Calculated properties

Triethylaluminium adsorbed on a full inhibitor layer of aniline (bound by aniline → C6H6N* + ½ H2; 2.6 per nm²) on clean Mo(110) surface (supercell area of 1.54 nm²) was studied in r²SCAN+rVV10, where its shortest distance from the molecule's Al to an inhibitor's N equals 2.09 Å, its precursor Al height relative to the top of the undisturbed layer (highest heavy atom) equals 2.1 Å and its Bader charge of the adsorbate equals 0.01 e.